Simulation summary

Pd12ZrGe2Si3 in P-6
functional: PET-OMAD-S (machine-learned potential)
ΔH_f: -0.7 eV atom⁻¹

ZrTiN in Pmn21, (100) surface, 4.8 Å film
functional: PBEsol
work function φ: 2.9 eV

AlSb(110) surface, 8.8 Å slab
functional: PBEsol
ionization potential (IP): 4.9 eV
observed: ionisation energy 5.22 eV (single crystal, (110) face, 2e+17 carriers per cm³, 300 K, p-type, photoemission threshold)

orthorhombic CaBi₂(001) surface in Cmcm, no. 63, 6.8 Å slab
functional: revPBE+D3(BJ)
electronic DOS in a window of about ±0.2 eV centered on the Fermi energy: 0.889 states/eV per atom